DFT results

Task: estimate the r²SCAN result for an O atom (bonded to 2 In and 1 Zn; to 2 In and 2 Zn without the defect; 3.45 Å from the defect) at an O vacancy (charge +2; the missing O was bonded to 3 In; nearest metals In at 2.1 Å, In at 2.5 Å, In at 2.8 Å, Zn at 3.0 Å and Zn at 3.3 Å) in amorphous indium-zinc oxide (2:1 In:Zn) (remark: not checked against measurements; a learned potential made the glass; includes a lasting rearrangement of the glass; without the cell's charged background, about 0.2 eV higher per unit of positive charge; with the core hole its sign may differ).
Answer: initial-state contribution to the O 1s binding energy shift from the average over O atoms in the defect-free film 0.15 eV and O 1s BE shift (initial state only, same atom, defective minus pristine) 0.07 eV

Task: estimate the r²SCAN+rVV10 on rescaled rev-vdW-DF2 geometries result for subsurface O_i at the Si-terminated C49-TiSi<sub>2</sub>(021) surface (axes a < c < b, 1.2 O atoms/nm², most stable site 2.37 to 4.73 Å deep) (remark: the same calculation in rev-vdW-DF2 missed its lab check on pure metals; the real surface would probably be partly covered by its own adatoms).
Answer: absorption energy E<sub>abs</sub> (O from gaseous H<sub>2</sub>O minus H<sub>2</sub>, negative values exothermic) 1.67 eV and relative energy vs. surface O 3.00 eV

Task: estimate the DD-PBE0 result for interstitial H in a non-crystalline In-Sn-Zn mixed oxide (In:Sn:Zn = 1:1:1 by moles of metal) (mean over sites) (remark: a learned potential made the glass; not checked against measurements; only 5 of 18 sites gave a value; a larger cell would probably lower r2SCAN's barrier at some sites).
Answer: minimum one-step migration barrier of H from a metal cation to a lattice oxygen, giving OH, in the -1 charge state 0.63 eV

Q: What does r²SCAN+rVV10 give for a 5-atom Mg cluster on Ru(0001), with a quarter layer of O in hcp hollows (2×2) (remark: the slab's magnetism may be an artefact; this method missed its lab check; reactions weren't searched for, so a lower one may exist)?
A: The ΔE (surface-bond-breaking vs lowest-energy intact configuration) is -4.41 eV.

Q: What does LAK on r²SCAN geometries give for a Zn atom (bonded to 4 O; 3.37 Å from the defect) at interstitial H (charge -1; as a hydroxyl; nearest metals Zn at 2.5 Å, Zn at 2.6 Å, In at 2.8 Å, Ga at 3.0 Å and In at 3.2 Å) in amorphous In-Ga-Zn oxide (In:Ga:Zn = 2:1:3) (remark: such values missed their lab check; a learned potential made the glass; it may ionize in a larger cell; metals trap two of the electrons, and in HSE06 such forms are almost never as stable as charge +1; includes a lasting rearrangement of the glass)?
A: The ⁶⁷Zn quadrupole coupling constant (C_Q) is -23.6 MHz.

Q: What does r²SCAN give for an In atom (bonded to 6 O; 3.96 Å from the defect) at interstitial H (charge -1; as H on metal; nearest metals Zn at 1.6 Å, Zn at 1.7 Å, In at 3.3 Å, Zn at 3.5 Å and In at 3.6 Å) in amorphous indium-zinc oxide (1:1 In:Zn) (remark: such values missed their lab check, which had only other elements; a learned potential made the glass; usually not the lowest form at this charge)?
A: The C_Q(¹¹⁵In) is -290 MHz and the EFG tensor asymmetry is 0.51.

Task: estimate the RPBE//rev-vdW-DF2 result for the reaction 11/5 Ti5Si3(s) + SiH2I2(g) → 19/10 Ti5Si4(s) + TiH2(s) + 1/2 TiI4(g) (remark: this method missed its lab check, putting depositions too far uphill).
Answer: reaction energy without zero-point or thermal corrections -2.02 eV, reaction free energy at 200 °C with each gas at 1 bar -1.40 eV, reaction free energy at 300 °C with each gas at 1 bar -1.29 eV and reaction free energy at 400 °C with each gas at 1 bar -1.16 eV

Q: What does r²SCAN+rVV10 give for the band of the Si-O stretch of OH bonded to Si (2 modes per cell) at the reacting site before the step Hf-O-H* + InMe3 → Hf-O-InMe2* + CH4 (earlier: HfCl4 binds at O-H and loses Cl as HCl, then H2O replaces the grafted group's Cl with OH, releasing HCl (three times)) on OH-terminated α-cristobalite SiO<sub>2</sub>(101) with 4.9 single Si-OH groups per nm² (1.6 nm² cell) (remark: such values missed their lab check in r2SCAN+rVV10)?
A: The min. harmonic freq. in the band is 934 1/cm and the max. harmonic freq. in the band is 960 1/cm.

Task: estimate the HSE06 at r²SCAN's lattice result for the F–vacancy complex (FO–VO) in hafnium silicate (I4<sub>1</sub>/amd) (charge -1, Cs symmetry).
Answer: d<sub>min</sub>(F–Hf) at the defect 2.060 angstrom

Task: estimate the HSE06 ΔSCF on r²SCAN+rVV10 geometries result for a C atom (bonded to 2 H, O and C; C-O 1.41 Å, C-C 1.52 Å; one of 3 alike) of intact adsorbed Ti(OEt)4 on hydroxyl-terminated α-Al<sub>2</sub>O<sub>3</sub>(0001) at a bridging OH coverage of 15.3 nm⁻² (coverage 0.73 per nm²) (remark: its lab check passed, but had no case like this).
Answer: C 1s binding energy (referenced to the vacuum level of the adsorbate-free surface, calibrated to one measured line) 291.11 eV

Q: What does r²SCAN give for a Zn atom (with a share of the trapped electrons; neighbours O at 1.95, 2.01 and 2.09 Å; nearest metal Ga at 2.54 Å; 1.67 Å from the defect) at an O vacancy with one H 2.1 Å away (charge -1; as H on metal; the missing O was bonded to 1 Ga and 2 Zn; the metals nearest to the vacant site are Ga at 1.4 Å, Zn at 1.7 Å, Zn at 1.7 Å, Zn at 2.9 Å and Ga at 3.2 Å) in amorphous gallium-zinc oxide (1:5 Ga:Zn) (remark: a learned potential made the glass; metals trap two of the electrons, and in HSE06 such forms are almost never as stable as charge +1)?
A: The n<sub>s</sub>(defect) − n<sub>s</sub>(no defect) within the same atom's sphere is 0.05.

Task: estimate the HSE06 at r²SCAN's lattice result for the Sc–O complex (Sc<sub>Si</sub>–O<sub>i</sub>) in 4H-silicon carbide (4H polytype, charge -1, Cs symmetry).
Answer: length of the defect's O-C bond 1.400 angstrom

Q: What does r²SCAN ΔSCF on r²SCAN+rVV10 geometries give for a C atom (bonded to 2 C and F) of intact adsorbed hexafluorobutadiene on β-Si<sub>3</sub>N<sub>4</sub> (0001) surface without adsorbates (coverage 0.67 per nm²) (remark: not checked against measurements; the surface is metastable, as it has a lower form; at best metastable, as a reacted form is lower)?
A: The initial-state part of the C 1s shift (relative to C bonded to 2 C and F in gaseous C4F6) is 1.30 eV.

Task: estimate the r²SCAN ΔSCF result for F on Te's site in zinc-blende CdTe (F-43m) (charge +1, atom: Cd with 1 F at 2.22 Å and 3 Te at 2.82 to 2.89 Å, 2.2 Å from the defect) (remark: such values missed their lab check, which had only other elements).
Answer: ΔBE(Cd 3d) vs. defect-free bulk 0.29 eV, initial-state term of ΔE<sub>B</sub>(Cd 3d) (defective minus perfect crystal) 0.06 eV and core-hole screening component of the cadmium 3d XPS chemical shift vs. the defect-free crystal 0.23 eV

Q: What does r²SCAN give for Ir interstitial in a-GeO<sub>2</sub> (charge +1, mean over cells' lowest sites) (remark: a learned potential made the glass)?
A: The net Bader charge of Ir is 0.83 e and the total magnetic moment is 0.0 μ_B.

Task: estimate the r²SCAN on r²SCAN+rVV10 geometries result for an antipolar Pbca HfO<sub>2</sub> (001) slab in vacuum (6 cation layers) (indexed on a 10.0 × 5.2 × 5.0 Å cell, bare, doped with 2 Gd for Hf and 1 O vacancy per 52 Å² cell, dopants in the outermost cation layer) (remark: the same calculation in r2SCAN+rVV10 missed its lab check; includes a rearrangement of a face with the dopants in the middle).
Answer: ΔE<sub>seg</sub> with respect to the film centre (negative favours segregation) -0.694 eV per Gd

Q: What does HISS give for B on Si's site with added H near the interface of pseudomorphic Si0.75Ge0.25 on Si(001) (3.4 Å into the Si0.75Ge0.25 from interface 1) (remark: one site in one model; not checked against measurements)?
A: The energy change upon passivation, with atoms supplied by or released as H<sub>2</sub> molecules and the Fermi energy at the center of the Si<sub>0.75</sub>Ge<sub>0.25</sub> bandgap (negative when exothermic) is 0.56 eV.

Task: estimate the HISS result for V_N near the Si<sub>2</sub>N<sub>2</sub>O/Si(001) interface (1.4 Å into the amorphous Si2N2O from interface 1, at a site bonded to 3 Si) (remark: one site in one model; shallow levels aren't counted).
Answer: equilibrium charge state for any Fermi level position in the Si gap 1 e

Task: estimate the RPBE//rev-vdW-DF2 result for H<sub>2</sub>O* → OH* + H* on Ir(111) at an hfac precoverage of 1.9 nm⁻² (1.61 nm² cell, hfac: hexafluoroacetylacetonate) (remark: the layer rearranges into a higher form than its reference, and a lower one may exist; the clean surface's cell may differ in width).
Answer: change in apparent activation energy relative to the clean surface, both measured from the gas phase 0.36 eV

Q: What does HSE06 ΔSCF on r²SCAN+rVV10 geometries give for a surface Ga atom (bonded to 4 O; level with the adsorbate-free surface's top heavy atom; one of 2 alike) beside intact adsorbed HCOOH on bare β-Ga2O3(010) (coverage 0.73 per nm²) (remark: its lab check passed, but had no case like this; the surface is metastable, as it has a lower form; its calibration, in a metal, may not carry over; at best metastable, as a reacted form is lower; a bond of the surface opens)?
A: The Ga 2p3/2 binding energy (referenced to the vacuum level of the adsorbate-free surface, calibrated to one measured line) is 1123.28 eV.

Q: What does r²SCAN give for layered hexagonal AlN alloyed with Li and V (8.33% and 8.33% of the cation sublattice, respectively), flat layers imposed (stress-free, one quasi-random Al40Li4V4N48 cell) (remark: the same calculation in HSE06 missed its lab check)?
A: The theoretical VBM–CBM gap (counting any defect levels) is 0.16 eV.

Q: What does optB86b-vdW on r²SCAN geometries give for migration of the Mn interstitial in titanium monosilicide (Pnma) (axes b < c < a)?
A: The Mn magnetic moment at the saddle point is 0 μ_B.

Q: What does r²SCAN-D4/SMD//B3LYP-D4 give for Si–N bond cleavage by aqueous OH⁻ in the silicon nitride cluster model Si(NH<sub>2</sub>)<sub>3</sub>-NH<sub>2</sub> (1 further explicit water, etchant at 1 mol/L, associative path) (remark: this method missed its lab check; a structure keeps a stray imaginary mode; with so few waters the separated reactants lie too high, so the etchant seems too reactive)?
A: The ΔG<sub>RC</sub> relative to isolated reactants (T = 25 °C) is 18.8 kJ/mol.

Task: estimate the ωB97M-V/SMD//B3LYP-D4 result for the aqueous cleavage of the Si-O bond of Si(OH)2-O in the ring Si(OH)2O(SiH2O)2 (a cluster model of strained SiO2) by two HF (3 further explicit waters, etchant at 1 mol/L, its parts already together, associative path) (remark: this method missed its lab check).
Answer: ΔG<sub>RC</sub> relative to isolated reactants (T = 25 °C) 27.4 kJ/mol, ΔG‡(TS1) vs. separated reactants (Si–F formation, 25 °C) 52.4 kJ/mol, Gibbs free energy of the intermediate (adduct) relative to the separated reactants at 25 °C 45.0 kJ/mol, relative Gibbs energy of TS2 at 25 °C (Si-O cleavage and 3 H transfers, separated reactants set to zero) 53.4 kJ/mol and Gibbs free energy of the product complex relative to the separated reactants at 25 °C 1.2 kJ/mol